First-principles data

LDA + Kubo-Greenwood on PBEsol geometries run on iridium in #225, randomly distributed Ga_Ir substitutional defects, 12.0 per 100 lattice sites, atoms at rest, averaged over directions finished: ρ_res = 50.6 μΩ·cm, residual resistivity per unit defect concentration = 4.2 μΩ cm per % of sites
r²SCAN + Kubo-Greenwood on PBEsol geometries run on copper dialuminide in #140, randomly distributed Mo_Al substitutional defects, 6.2 per 100 lattice sites, or 9% of the Al sites, atoms at rest, averaged over directions finished: ρ_res = 95.7 μΩ·cm, residual resistivity per unit defect concentration = 15 μΩ cm per % of sites
LDA + Kubo-Greenwood on PBEsol geometries run on scandium trialuminide in #221, F atoms randomly occupying interstitial sites, 2.9 per 100 lattice sites, atoms at rest, averaged over directions (remark: not checked against measurements; the interstitials may not be on their most stable site) finished: ρ_res = 36.2 μΩ·cm, residual resistivity per unit defect concentration = 13 μΩ cm per % of sites
PBEsol + Kubo-Greenwood run on NiAl in Pm-3m, randomly placed P atoms on Al sites, 6.1 per 100 lattice sites, or 12% of the Al sites, atoms at rest, averaged over directions finished: ρ_res = 22.6 μΩ·cm, residual resistivity per unit defect concentration = 3.7 μΩ cm per % of sites
LDA + Kubo-Greenwood on PBEsol geometries run on CoSi2 in Fm-3m, randomly placed Pt atoms on Co sites, 12.1 per 100 lattice sites, or 36% of the Co sites, atoms at rest, averaged over directions (remark: the extrapolation to zero broadening is over 20% unsure) finished: ρ_res = 13.2 μΩ·cm, residual resistivity per unit defect concentration = 1.1 μΩ cm per % of sites
PBEsol + Kubo-Greenwood run on a-Ir₃₅Ta₆₅, melt-quenched, atoms at rest (remark: the same calculation in r2SCAN missed its lab check on glasses; not fully relaxed; a learned potential made the glass) finished: electrical resistivity in the T → 0 limit = 150 μΩ·cm
r²SCAN + Kubo-Greenwood on PBEsol geometries run on Al2 Sc1 in #227, chemical (antisite) disorder, long-range order parameter 0.01, where 1 is ordered and 0 random, atoms at rest, averaged over directions (remark: not checked against measurements; the lattice partly rebuilt itself on relaxing; a cell changed shape, which a film might not allow) finished: ρ_res = 137 μΩ·cm
PBEsol + Kubo-Greenwood run on a-Ti₄₈Si₁₂N₄₀, melt-quenched, atoms at rest (remark: the same calculation in r2SCAN missed its lab check on glasses; quenched so fast that a real film may be bonded otherwise; a learned potential made the glass) finished: electrical resistivity in the T → 0 limit = 244 μΩ·cm
r²SCAN + Kubo-Greenwood on PBEsol geometries run on nickel monosilicide in #62, randomly distributed Sn_Si substitutional defects, 6.2 per 100 lattice sites, or 12% of the Si sites, atoms at rest, averaged over directions (remark: the extrapolation to zero broadening is over 20% unsure) finished: ρ_res = 14.6 μΩ·cm, residual resistivity per unit defect concentration = 2.3 μΩ cm per % of sites
PBEsol + Kubo-Greenwood run on elemental tantalum in #229, randomly distributed Nb_Ta substitutional defects, 6.0 per 100 lattice sites, atoms at rest, averaged over directions (remark: spin-orbit coupling, which is left out, would probably raise it) finished: ρ_res = 0.91 μΩ·cm, residual resistivity per unit defect concentration = 0.15 μΩ cm per % of sites